Computed values

Compound & Space group & System & Functional & Remark & Result \\
\hline
Mg2NiTi5N8 & C2/m & bands: pbesol & PBEsol+Gutzwiller & - & RMS local magnetic moment along one axis on the most magnetic site (Gutzwiller approximation) 1.27 μB \\
Cd1 Pt4 Th5 & Pmmm & - & HSE & - & theoretical bandgap 0.0 eV \\
B2 Fe1 Na1 O6 & C2/c & - & r²SCAN & - & formation energy per atom -1.9 eV/atom \\
Br6 Si1 Yb1 & P$\bar{1}$ & - & r2SCAN+rVV10 & the magnetic order is undecided & highest magnetic moment on any atom 0.54 μB; μ$_{0M}$ 0.02 T; magnitude of the spin polarization at the Fermi level 100 %; energy by which FM order is favored over the best competing order 0.0 meV per magnetic atom \\
Ge2Sb2Te2Se3 & C2/m & - & vdW-DF3-opt2 & - & net magnetic moment μ 0.0 μB per atom \\
Sr3AlWN5 & C2/m & - & r²SCAN & - & volume per atom 17 Å3/atom \\
F8 Ge1 Ir1 & Pca2$_{1}$ & - & r2SCAN+rVV10 & the magnetic order is undecided & highest magnetic moment on any atom 0.46 μB; μ$_{0M}$ 0.10 T; energy by which FM order is favored over the best competing order 0.0 meV per magnetic atom \\
Bi2 La1 O6 Sc1 & Pc & - & r2SCAN+rVV10 & - & theoretical bandgap 3.1 eV \\